A Ga atom (bonded to 4 O; 2.50 Å from the defect) at an O vacancy holding two H (charge +2; as one H on metal and a hydroxyl; the missing O was bonded to 2 In and 1 Ga; nearest metals Ga at 1.9 Å, In at 2.1 Å, In at 2.2 Å, Ga at 3.2 Å and Ga at 3.2 Å) in amorphous oxide with a metal composition of In:Ga:Zn = 1:3:2 was studied in DFT (r2SCAN) (remark: not checked against measurements; a learned potential made the glass; without the cell's charged background, about 0.2 eV higher per unit of positive charge; with the core hole its sign may differ), where its initial-state chemical shift of the Ga 1s binding energy from its mean in the defect-free film equals 0.44 eV and its Ga 1s BE shift (initial state only, same atom, defective minus pristine) equals 0.53 eV.
Within a collision-limit estimate on ωB97M-V//PBE0-D3(BJ), the gas-phase reaction Fe(C4H6)(CO)3 → Fe(CO)3 + butadiene (C4H6: butadiene) (remark: not checked against measurements; unsure, as CCSD(T) disagrees) is found to have a log10(k∞,max/s⁻¹) at 200 °C of -4.0, a log10(k∞,max/s⁻¹) at 300 °C of 0.4 and a log10(k∞,max/s⁻¹) at 400 °C of 3.5.